First-principles data

PBEsol predicts that the band of the rock of CH3 bonded to O (4 modes per cell) at the reacting site after the step O-H* + SiPh(OMe)3 → O-SiPh(OMe)2* + MeOH on hydroxylated α-Al2O3(0001), with 15.3 bridging OH per nm² (1.4 nm² cell) (remark: not checked against measurements; the product may have lower forms; rough, from few k-points) has an infrared intensity (per cell, summed over both in-plane directions) of 110 km/mol. PBEsol gives the band of the bend of OH bonded to Si (mixed with the Si-O stretch of OH bonded to Si; one mode per cell) at the reacting site before the step O-Hf(C5H5)(NMe2)(OH)* + H2O → O-Hf(C5H5)(OH)2* + HNMe2 (earlier: HfCp(NMe2)3 binds at O-H and loses NMe2 as HNMe2, then H2O replaces the grafted group's NMe2 with OH, releasing HNMe2) on α-cristobalite SiO2(101) with 4.9 single silanols per nm² (1.6 nm² cell) (remark: not checked against measurements) an infrared intensity (per cell, field normal to the surface) of 74 km/mol. HSE06 predicts that a substitutional Os impurity at the Mg site (Os_Mg) in periclase (magnesium oxide) (charge -1, spin 1/2, about D4h symmetry, nucleus: Mg with 6 O at 2.07 to 2.16 Å, 2.94 Å from the atom with the most spin, mean of 8 alike) (remark: the isotropic part lacks core polarization) has an isotropic ²⁵Mg hyperfine coupling a of -0.62 MHz and an axial ²⁵Mg hyperfine coupling b (A∥ = a + 2b) of -0.17 MHz. r2SCAN predicts that Al on Si's site next to O on C's site in 4H-SiC (P63mc) (4H polytype, charge -1, on the Si site with 4 C at 1.88 to 1.89 Å and the C site with 4 Si at 1.88 to 1.90 Å, atom: Si with 1 O at 1.75 Å and 3 C at 1.86 to 1.89 Å, 1.8 Å from the defect) has a Bader charge of Si (ground state) of 2.79 e and a change in the Bader charge of Si (from the perfect crystal) of 0.05 e.